In2TeSe4(100) slab (space group I4/m), sites: 1; the study of adsorption in the RPA (on RPBE's orbitals and r2SCAN+rVV10's structures); adsorption energy of CO in the RPA: -0.16 eV
CuZr2Mg(001) slab (space group P4mm); RPA, on RPBE's structures; adsorption energy of CO in the RPA: -1.31 eV
NiSi2 (space group Fm-3m), (111) surface; RPA, on RPBE's structures; adsorption energy of CO in the RPA: 0.32 eV
ZrNi5B2 (space group Immm), (121) surface, sites: 2; RPA, on RPBE's structures; adsorption energy of CO in the RPA: -1.45 eV
Al3Rh2La(11-21) slab (space group P6/mmm), sites: 2; RPA, on RPBE's structures; adsorption energy of CO in the RPA: -1.18 eV
Ag2CdGeTe2Se2 (space group C2), (100) surface, sites: 1; the study of adsorption in the RPA (on RPBE's orbitals and r2SCAN+rVV10's structures); adsorption energy of CO in the RPA: 0.10 eV
Th2Mo2C3 (space group C2/m), (31-1) surface; RPA, on RPBE's structures; adsorption energy of CO in the RPA: -1.59 eV
L12 Rh3Sc(111) slab; RPA, on RPBE's structures; adsorption energy of CO in the RPA: -1.86 eV
Sn3Zr5C(10-10) slab (space group P63/mcm); RPA, on RPBE's structures; adsorption energy of CO in the RPA: -1.49 eV
NaGdO2 (space group I41/amd), (001) surface, sites: 1; the study of adsorption in the RPA (on RPBE's orbitals and r2SCAN's structures); adsorption energy of CO in the RPA: -0.40 eV
Rh9Y2B6(0001) slab (space group P6/mmm); RPA, on RPBE's structures; adsorption energy of CO in the RPA: -1.67 eV
GaRh3La2(10-11) slab (space group R-3m); RPA, on RPBE's structures; adsorption energy of CO in the RPA: -2.01 eV
ZrSiO4(100) slab (space group I41/amd), sites: 1; the study of adsorption in the RPA (on RPBE's orbitals and r2SCAN's structures); adsorption energy of CO in the RPA: -0.42 eV
Ti4CO(0001) slab (space group P-3m1), sites: 2; RPA, on RPBE's structures; adsorption energy of CO in the RPA: -1.30 eV
Zn4MoHf(111) slab (space group F-43m); RPA, on RPBE's structures; adsorption energy of CO in the RPA: -2.61 eV
Ta2ZrC2(011) slab (space group Immm); RPA, on RPBE's structures; adsorption energy of CO in the RPA: -2.15 eV